Q: What does hybrid DFT (HSE06) give for hexagonal In₃PdIr₂Mg₃(101̄0) [P6̄2m, hexagonal] (6.6 Å film) (remark: doubtful: it includes the strain energy of another functional's geometry)?
A: The surface energy is 1.34 J m-2.

Q: What does DFT (r2SCAN) give for neutral Va_Te (site 2 of 2) in orthorhombic Ba₄SeTe₃ [Cmmm, orthorhombic] (32-atom cell) (remark: doubtful: the moment doesn't fit the electron count, so bands are partly filled on this k-mesh)?
A: The net spin magnetic moment per cell is 0.771 μ_B and the largest on-site spin moment is 0.019 μ_B.

Task: estimate the BLYP result for hexagonal AlInSc [P6̄m2, hexagonal].
Answer: DOS within ~0.4 eV of EF 0.466 states/eV per atom

Task: estimate the PBEsol+D3(BJ) result for a sheet of AlLiP₂S₆.
Answer: conduction band minimum below the vacuum level 3.66 eV

Task: estimate the HISS result for neutral Va_C (site 4 of 5) in rhombohedral WNb₃HfC₅ [R3m, rhombohedral] (40-atom cell).
Answer: DOS within ~0.4 eV of EF 0.246 states/eV per atom

Q: What does GFN1-xTB (tight binding) give for orthorhombic Si₄CGe₃ [Pmm2, orthorhombic]?
A: The mean atomic volume is 19.4 A^3/atom.

Task: estimate the DFT (PBEsol) result for cementite-type Cr₃C(001) (8.9 Å film).
Answer: WF 4.63 eV

Task: estimate the TM result for a neutral Ta vacancy in TaIrO4 [C2/m] (48-atom cell).
Answer: calculated E_gap (HOMO-LUMO) 0.000 eV

Q: What does hybrid DFT (HSE06) give for monoclinic AuKBr₃(100) [C2/m, monoclinic] (10.8 Å film)?
A: The IP is 6.16 eV.

Task: estimate the hybrid DFT (HSE06) result for a (100) film of In₅Ti₂ (about 10 Å thick, with Cd for the outermost In) (remark: doubtful).
Answer: DOS within ~0.2 eV of EF 0.368 states/eV per atom

Q: What does DFT (LDA) give for Fe substituting for Ir in Zr3Ti2Ir3 [P63/mcm] (16.7% Fe)?
A: The DOS within ~0.4 eV of EF is 1.018 states/eV per atom.

Q: What does HSE06+D3(BJ) give for F substituting for O (3-fold site) in LiH3O2 [C2/m] (1 in 16) (remark: doubtful: a missing or small moment may come from starting with too little spin, or none)?
A: The calculated maximum bandgap in the neighbourhood of the Fermi energy is 5.615 eV and the calculated E_gap (HOMO-LUMO) is 0.000 eV.